formula, space group, system, theory, remark, result, experiment
3R-MoSSe, -, +2% uniaxial strain parallel to [11-20], PBE+D3(BJ), -, lowest zone-center optical phonon frequency (negative if imaginary) 204.3 cm-1, -
Ti3CoSi8, Pm-3m, -, WC, -, density of states within about 0.4 eV of the Fermi energy 0.643 states/eV per atom, -
ordered Ge0.25Si0.75O2, P3, at 6 gigapascals, r2SCAN+D3(BJ), -, hole effective mass m_h* harmonically averaged over directions 1.800 mₑ, -
BaTaO3, Pm-3m, -, r²SCAN, -, average volume per atom 13.7 Å3/atom, -
InAl2N3, P3m1, -3% biaxial strain parallel to (0001), GW (G₀W₀@PBE), -, computed smallest direct gap 1.897 eV, -
FeMnO2, C2/m, -, revPBE, -, formation enthalpy -1.22 eV per atom, -
Pb3ZrHf2O9, P4/mmm, -, r²SCAN, -, average volume per atom 14.1 Å3/atom, -
beta-tin Si, I41/amd, +1.5% uniaxial strain along [110], GGA-PBEsol, without LO-TO splitting, highest-frequency Γ mode without LO–TO splitting 330 cm-1, "unstrained Si (diamond, Fd-3m): highest zone-centre phonon 15.56 THz (Raman spectroscopy)"
Pb3WO5BrCl, Cmcm, -, r2SCAN+SOC, -, hole effective mass m_h* harmonically averaged over directions 0.784 mₑ, -
SrZn2Si2, Imm2, -, GGA-PBE, -, average volume per atom 19.6 Å3/atom, -
ZnNi3O4, R-3m, -2% biaxial strain parallel to (0001), GGA-PBEsol, -, net magnetization 0.00 μB per atom, -
Zn2HfSiO6, R3, -, GGA-PBE, -, hole effective mass m_h* harmonically averaged over directions 2.940 mₑ, -